Si in Fd-3m, ordered alloy with carbon at a site fraction x = 1/8 on the silicon sublattice, P-43m Si7C simulation cell, zero net charge / DFT (PBEsol) / average lattice parameter a referred to the host unit cell: 5.162 angstrom
clean strained Si(001)-(2×1), ε∥ = +3.0%, reaction P (adatom) + Si (top layer) → P (top layer) + Si (adatom) (incorporation of an adatom), periodic surface cell, 2.51 nm² / rev-vdW-DF2//r2SCAN+rVV10 (remark: not checked against measurements; a bare dimer is flat rather than buckled in some state; its electronic state is in doubt; on this stretched face a flat dimer may be lower) / reaction energy for incorporation (negative = exothermic): -0.20 eV
gas-phase reaction Mg(thd)2 → Mg(thd) + thd, thd: 2,2,6,6-tetramethyl-3,5-heptanedionato / PBE0-D3(BJ) / R(Mg-O_LG) in the reactant, LG = leaving group: 1.936 angstrom / summed Wiberg-Mayer bond order to the departing ligand: 0.32 / net Bader charge on the leaving group in the reactant: -0.89 e / De to unrelaxed fragments: 574 kJ mol⁻¹
a-InGaZnO (In:Ga:Zn = 3:1:2), In atom (bonded to 6 O; 3.82 Å from the defect) at interstitial H (charge -1; as H on metal; nearest metals Ga at 1.8 Å, In at 1.8 Å, Zn at 2.9 Å, In at 3.0 Å and In at 3.3 Å) / DFT (r2SCAN) (remark: not checked against measurements; a learned potential made the glass; usually not the lowest form at this charge; without the cell's charged background, about 0.2 eV higher per unit of positive charge; with the core hole its sign may differ) / initial-state In 1s binding energy relative to the average for indium in the defect-free film: -0.32 eV / In 1s binding energy shift without final-state effects, relative to the same atom in the absence of the defect: -0.10 eV
cubic AlP, P-site Sn (SnP) / r2SCAN with HSE06 band edges (remark: this method missed its lab check) / (+/0) defect level above the top of the valence band: 0.77 eV / (+/0) defect level below the bottom of the conduction band: 1.51 eV / (0/−) defect level above the top of the valence band: 1.33 eV / (0/−) defect level below the bottom of the conduction band: 0.95 eV
the reaction TaCp(CO)4(g) + 5/2 SiH2Cl2(g) → TaSi2(s) + 1/2 SiCl2(g) + 5/2 C2H2(g) + 4 CO(g) + 1/2 H2(g) + 4 HCl(g) / RPBE//rev-vdW-DF2 (remark: this method missed its lab check, putting depositions too far uphill) / ZPE-uncorrected reaction energy (electronic energies only): 10.38 eV / thermodynamic driving force as ΔG of reaction at 200 °C, each gas at 1 bar: 4.37 eV / thermodynamic driving force as ΔG of reaction at 300 °C, each gas at 1 bar: 3.23 eV / thermodynamic driving force as ΔG of reaction at 400 °C, each gas at 1 bar: 2.10 eV
InGaZnO4 quenched into the amorphous state at 270 K ps⁻¹, Ga atom (neighbours O at 1.82, 1.82, 1.84 and 1.92 Å; nearest metal In at 3.01 Å; 5.07 Å from the defect) at an O vacancy holding one H (charge 0; as H on metal; the missing O was bonded to 2 In and 2 Zn; nearest metals Zn at 1.9 Å, In at 2.0 Å, In at 2.5 Å, Zn at 2.8 Å and In at 3.5 Å) / DFT (r2SCAN) (remark: not checked against measurements; a learned potential made the glass; this method's Ga and In couplings were 30 to 70% too small in two measured radicals; the isotropic part lacks core polarization; this form is never the stable one in HSE06) / isotropic hyperfine coupling a_iso of gallium-69: 28.5 MHz / ⁶⁹Ga hyperfine tensor principal component with the smallest absolute value: 26.8 MHz / ⁶⁹Ga hyperfine coupling Ayy (intermediate-magnitude principal value): 27.4 MHz / ⁶⁹Ga hyperfine tensor eigenvalue of greatest magnitude: 31.2 MHz
amorphous ternary oxide containing indium and zinc in a mole ratio of 1 to 3, Zn atom (bonded to 5 O at 2.00 to 2.16 Å), defect-free, melt-quenched sample 2 / HSE06 on r2SCAN geometries (remark: such values missed their lab check; a learned potential made the glass) / nuclear quadrupole coupling constant C_Q of ⁶⁷Zn: 18.7 MHz
Ni at the Σ11 (113)[1-10] symmetric tilt grain boundary in fcc Rh, on Rh sites, solute coverage 1.19 atoms/nm² / DFT (r2SCAN) / shortest Ni–Rh interatomic distance: 2.49 angstrom / Bader charge of the Ni solute: 0.26 e / change in grain boundary normal expansion with respect to the clean boundary: -0.02 angstrom
a-InGaZnO (In:Ga:Zn = 1:2:1), O atom (neighbours Ga at 1.83 Å (which has 4 O), Ga at 1.85 Å (4 O), Zn at 1.99 Å (4 O); 3.11 Å from the defect) at an O vacancy (charge +2; the missing O was bonded to 3 Ga; nearest metals Ga at 2.5 Å, Ga at 2.6 Å, Ga at 2.8 Å, Zn at 3.5 Å and Ga at 3.6 Å), 1 eV broadening, energies calibrated against the measured ZnO peak / LAK with a full core hole on r2SCAN geometries (remark: such values missed their lab check; a learned potential made the glass; includes a lasting rearrangement of the glass) / E_onset (O K-edge, σ = 0.25 Mb): 532.29 eV / center of gravity of the O K-edge absorption from 528 to 548 eV: 538.54 eV / position of the 1st of 4 absorption peaks at the O K edge: 533.6 eV / hν at the 2nd of 4 O K-edge absorption maxima: 537.2 eV / E_peak (O K-edge absorption, peak 3 of 4): 540.8 eV / O K-edge NEXAFS peak position (4th of 4): 543.5 eV
diamond-cubic Ge in Fd-3m, vacancy of Ge, at the measured lattice, charge -3, spin 1/2, about C1 symmetry, nucleus: Ge with 4 Ge at 2.46 to 2.54 Å, 5.57 Å from the atom with the most spin / DD-PBE0 on HSE06 geometries (remark: probably depends on the cell's size; sensitive to the k-mesh) / N↑ − N↓ in the atom's Voronoi cell: 0.054 electrons
hydroxylated bixbyite Y2O3(111) surface with 3.1 bridging OH groups per nm², C atom (in C6H6N; bonded to H and 2 C; C-C 1.39 to 1.40 Å) of the adsorbed product of the step OH* + aniline → NHPh* + H2O, coverage = 0.52/nm2 / PBEsol ΔSCF on r2SCAN+rVV10 geometries (remark: its lab check passed, but had no case like this; the product may have lower forms) / C 1s binding energy (referenced to the vacuum level of the adsorbate-free surface, calibrated to one measured line): 288.42 eV
alpha-quartz SiO2, Cu interstitial defect adjacent to O-site C (Cu_i–C_O), charge 0, spin 1/2, about C1 symmetry, nucleus: O with 2 Si at 1.61 to 1.63 Å, 3.71 Å from the atom with the most spin / hybrid DFT (HSE06) / oxygen-17 hyperfine interaction tensor eigenvalue closest to zero: -3.74 MHz / ¹⁷O principal hyperfine coupling constant (middle by magnitude): -3.77 MHz / oxygen-17 hyperfine interaction tensor eigenvalue farthest from zero: -6.27 MHz / core spin-polarisation contribution to A_iso(¹⁷O): 0.46 MHz
reactant-side complex on the gas-phase pathway from WCl5 + Si(OH)(NH2)3 to W(OSi(NH2)3)Cl4 + HCl, doublet; second reactant: a molecular model of a silanol on nitride; surface modeled: silicon nitride / r2SCAN-D4//ωB97X-D3(BJ) (remark: not checked against measurements; strong spin-orbit coupling is left out) / enthalpy relative to the separated reactants at 298 K: -124.2 kJ mol⁻¹
(0001) LaF3 surface, reaction La* + F* + CH3OH(g) → La(OCH3)* + HF(g) at a top La atom (originally bonded to 9 F), 1.33 nm^2 surface supercell / rev-vdW-DF2//r2SCAN+rVV10 (remark: not checked against measurements) / ΔE of ligand uptake: 0.50 eV
sandwich of non-crystalline Al2O3 between molybdenum (110) slabs enriched in oxygen by 6.2 atoms per nm², Mo atom (bonded to 14 Mo at 2.68 to 3.24 Å; 4.4 Å into the electrode from the electrode's outer plane) in a stack / r2SCAN ΔSCF (remark: atoms' shifts narrowly missed their lab check; one small model of the interface; the stack has a lower, rebuilt form) / Mo 3d5/2 core-level binding energy referenced to EF and calibrated against one experimental peak: 228.07 eV / ΔEB(Mo 3d) relative to the mean line inside the electrode: 0.00 eV
β-Si3N4 in P63/m, H interstitial defect adjacent to Si-site B (H_i–B_Si), most stable configuration of each charge state / DD-r2SCAN (remark: the pair may not be bound; not checked against measurements) / algebraically smallest eigenvalue of Pij, the elastic dipole tensor, in the -2 charge state with EF at the valence-band edge (positive if the crystal expands): -8.3 eV / intermediate principal value of the force dipole tensor (elastic dipole, positive for dilation of the crystal) in the -2 charge state, EF at the valence band top: -0.8 eV / elastic dipole tensor, max. principal value (q = -2, EF at VBM, > 0 for expansion): 6.6 eV
PtSi in Pnma, N interstitial defect (N_i) / DFT (PBEsol) (remark: not checked against measurements; the crystal distorts easily, so it may depend on the cell; a host atom left its site as it relaxed) / formation energy relative to the most stable N site in the extreme Pt-rich limit, where a native defect has zero formation energy: 1.19 eV / formation energy relative to the most stable N site in the extreme Si-rich limit, where a native defect has zero formation energy: 2.15 eV / defect formation energy relative to the lowest-energy N site, with chemical potentials halfway between their extremes: 1.67 eV
Er-doped m-Hf0.5Zr0.5O2 (P21/c), 6.25 cat% Er, with 1.56% compensating O vacancies, lattice-matched to the polar phase's (001) plane under 0% biaxial strain, own minimum-energy orientation, cation disorder from a single Hf15Zr15Er2O63 SQS / DFT (r2SCAN) (remark: not checked against measurements) / min(apc, bpc, cpc): 5.065 angstrom / intermediate-length cell edge in the pseudocubic setting: 5.277 angstrom / length of the longest pseudocubic cell edge: 5.322 angstrom
ordered Sc0.125Al0.875N in Cm, B interstitial defect (B_i), alloy with ordered site occupancies / DFT (r2SCAN) (remark: the spin is unsure; a lower state may be missing) / number of unpaired electrons in the +3 charge state: 0.0 / number of unpaired electrons in the +2 charge state: 1 / number of unpaired electrons in the +1 charge state: 0.0 / number of unpaired electrons in the -1 charge state: 2 / number of unpaired electrons in the -2 charge state: 1 / number of unpaired electrons in the -3 charge state: 0.0
zinc-blende InP in F-43m, H hopping between interstitial positions, path: the lowest for long-range travel, charge +1 / hybrid DFT (HSE06) / migration barrier Em: 1.01 eV
amorphous In-Ga-Zn oxide (In:Ga:Zn = 1:3:6), 10 non-hydroxyl O atoms (those within 4 Å of the defect) at interstitial H (charge +1; as a hydroxyl; nearest metals Zn at 2.2 Å, Zn at 2.4 Å, Zn at 2.4 Å, Ga at 2.6 Å and Zn at 2.8 Å) / DFT (r2SCAN) (remark: not checked against measurements; a learned potential made the glass; includes a lasting rearrangement of the glass; without the cell's charged background, about 0.2 eV higher per unit of positive charge) / mean O 1s ΔBE (initial state, same atoms, defective minus defect-free): 0.07 eV
CF2 on hydroxylated β-Ga2O3(010) with 5.8 nm⁻² terminal and 5.8 nm⁻² bridging OH, coverage 0.73 per nm², reacted: CHOF2 (with OH from the surface, on Ga) / r2SCAN+rVV10 (remark: not checked against measurements; other products may be lower) / adsorption energy of the reacted state relative to the gas-phase molecule (negative if exothermic): -2.02 eV
lattice diffusion of O in Mo / DFT (PBEsol) (remark: the same calculation in r2SCAN missed its lab check; the saddle lies below the minimum in this method, so it's no true barrier) / migration barrier of the interstitial O: -0.07 eV
a-Al3O3N, reaction Al-O + H2O → Al-OH + H-O of one molecule with one Al-O bond, for a single 1.85 Å bond selected for its low transition-state energy, attacked Al coordinated by 4 O and 1 N, leaving O by 3 Al at 132° and 139° to that bond / r2SCAN on r2SCAN+rVV10 geometries (remark: not checked against measurements; a learned potential made the glass; other bonds change too; the search is unsure in glasses with a metal) / initial-state energy (molecule next to the bond) referenced to the free gas and the bare glass: 0.09 eV
amorphous HfO2 film surface with an areal OH density of 6.7/nm², reaction O-H* + HfCl4 → O-HfCl3* + HCl at a full inhibitor layer of benzenethiol (bound by PhSH + OH* → C6H5S* + H2O; 4.2 per nm²), simulation cell cross-section 1.19 nm² / optB88-vdW//r2SCAN+rVV10 (remark: not checked against measurements; one patch of a glass that a learned potential made; other bonds change too) / net reaction energy with reactants and products at infinite separation: 0.52 eV
6-cation-layer free-standing (100) slab of C2/m θ-Al2O3, hkl for a 11.8 × 2.9 × 5.6 Å cell, ε_biax = -2%, bare / r2SCAN+rVV10 (remark: not checked against measurements; the k-mesh can miss a band edge) / ionization energy averaged over both surfaces: 7.24 eV / electron affinity E_vac − EC (avg. of both sides): 1.77 eV / theoretical band gap (counting any surface states): 5.5 eV
isolated neutral Cl–Ag diatomic system, most stable electronic state found / scalar-relativistic r2SCAN / highest occupied orbital eigenvalue εH at 0.25 Å: -8.00 eV / highest occupied orbital eigenvalue εH at 0.3 Å: -6.80 eV / highest occupied orbital eigenvalue εH at 0.35 Å: -7.17 eV / highest occupied orbital eigenvalue εH at 0.4 Å: -3.65 eV / highest occupied orbital eigenvalue εH at 0.45 Å: -3.18 eV / highest occupied orbital eigenvalue εH at 0.5 Å: -2.92 eV
amorphous ternary oxide containing indium and zinc in a mole ratio of 1 to 2, Zn atom (neighbours O at 1.89, 1.96 and 1.99 Å; H at 1.76 Å; nearest metal Zn at 2.86 Å; 1.76 Å from the defect) at an O vacancy holding one H (charge +1; as H on metal; the missing O was bonded to 1 In and 2 Zn; nearest metals Zn at 1.9 Å, In at 2.0 Å, Zn at 2.0 Å, In at 3.2 Å and Zn at 3.3 Å) / r2SCAN ΔSCF (remark: not checked against measurements; a learned potential made the glass; without the cell's charged background, about 0.2 eV higher per unit of positive charge) / Zn 2p core-level shift (CLS) from the mean Zn binding energy in the pristine film: 0.32 eV
gas-phase reaction Co(acac)3 + NH3 → Co(NH2)(acac)2 + Hacac, acac: acetylacetonato / ωB97M-V//PBE0-D3(BJ) (remark: not checked against measurements; a ground state's spin is unsure) / enthalpy of reaction at 298 K: 142.5 kJ mol⁻¹ / reaction Gibbs free energy at 298 K and 1 bar: 114 kJ mol⁻¹ / reaction Gibbs free energy at 500 K and 1 bar: 93 kJ mol⁻¹ / reaction Gibbs free energy at 700 K and 1 bar: 71 kJ mol⁻¹
isolated neutral Xe–Bi diatomic system, lowest-lying state found, unrestricted orbitals / scalar-relativistic r2SCAN / S² expectation value at an internuclear distance of 1.5 Å: 0.76 / S² expectation value at an internuclear distance of 1.6 Å: 0.76 / S² expectation value at an internuclear distance of 1.8 Å: 0.76 / S² expectation value at an internuclear distance of 2 Å: 0.75 / S² expectation value at an internuclear distance of 2.2 Å: 0.75 / S² expectation value at an internuclear distance of 2.4 Å: 0.75
bare NiSi(010), in the setting Pnma, whose b is the shortest axis / RPBE on r2SCAN+rVV10 geometries (remark: the thin slab distorts; the surface is metastable, as it has a lower form) / vacuum work function: 4.5 eV